First-principles data

Within HSE06, Ba$_{3}$RuFe$_{2}$S$_{9}$ in P$\bar{3}$m1 (remark: doubtful) is found to have a heat of formation of -1.00 eV/atom.
YHfPt$_{6}$ in Cmmm (Cmmm ordering) was studied in MACE-MPA-0 (machine-learned potential), where its heat of formation equals -1.06 eV/atom.
Within MACE-MPA-0 (machine-learned potential), FeNi$_{8}$Cu$_{2}$ in C2/m is found to have a heat of formation of -0.01 eV/atom.
Within AM05, SrCaFeGeO$_{6}$ in F$\bar{4}$3m (remark: doubtful: it includes the strain energy of another functional's geometry) is found to have a heat of formation of -2.19 eV/atom.
Within HSE06, CaSiCl$_{6}$ in R$\bar{3}$ is found to have a heat of formation of -1.54 eV/atom.
MoPbO$_{2}$ in P3m1 was studied in RPA@r2SCAN, where its heat of formation equals -1.13 eV/atom.
Mn$_{5}$Ga$_{2}$Al in I4/mmm was studied in rVV10 (remark: not the ground state), where its heat of formation equals -0.07 eV/atom.
Cd2Zn2SeTe3 in Fmm2 was studied in HSE06, where its heat of formation equals -0.63 eV/atom.
Sr$_{2}$CaTl$_{2}$As$_{4}$ in C2/m was studied in vdW-DF (remark: doubtful: it includes the strain energy of another functional's geometry), where its heat of formation equals -0.69 eV/atom.
GeGaBiSe in P3m1 was studied in LDA, where its heat of formation equals -0.15 eV/atom.
Mg$_{2}$GdPt$_{9}$ in R$\bar{3}$m was studied in PBEsol, where its heat of formation equals -0.61 eV/atom.
Within LDA, Ca$_{2}$CoO$_{3}$Br in P4/nmm (remark: doubtful: it includes the strain energy of another functional's geometry) is found to have a heat of formation of -2.36 eV/atom.